First-principles data

1. bare Mo(110) versus α-cristobalite SiO2(101) with 4.9 NH2 per nm², initial uptake of MoCl5 after the inhibitor aniline (100 Pa; a layer with a one-molecule gap in each cell wherever it stays), under 10 Pa of precursor: transition-state theory on optB88-vdW//r2SCAN+rVV10 (no better than guessing on published processes) (remark: r2SCAN+rVV10 missed its lab check on sticking probabilities; first steps on ideal surfaces, not a film's selectivity; the slab has a lower form; this approach missed its lab check on selectivity; uptake on Mo(110) may be too high) log10 of the uptake rate on Mo(110) over that on aminated cristobalite (250 °C) 0.0, log10 of the uptake rate on Mo(110) over that on aminated cristobalite (400 °C) 0.0, log10 of the uptake rate on Mo(110) over that on aminated cristobalite (550 °C) 0.1